With r²SCAN, we obtain for Ho3Pd4Ge4 in Immm a lightness in the CIE L*a*b* color space of 73, a CIELAB a* of 1, a b* coordinate in CIELAB colour space of 0.00 and a C* of 1.

Calculations on Nb5VIr2 in P-4m2, tetragonal with r²SCAN yield a lightness in the CIE L*a*b* color space of 85, a CIELAB a* of -1, a b* coordinate in CIELAB colour space of 2 and a C* of 3.

With r²SCAN, we obtain for Ti5Si3C in P63/mcm, hexagonal a lightness in the CIE L*a*b* color space of 77, a CIELAB a* of -3, a b* coordinate in CIELAB colour space of 4 and a C* of 5.

Calculations on Sr2CaPt2 in Immm, orthorhombic with r²SCAN yield a lightness in the CIE L*a*b* color space of 71, a CIELAB a* of 5, a b* coordinate in CIELAB colour space of 7 and a C* of 9.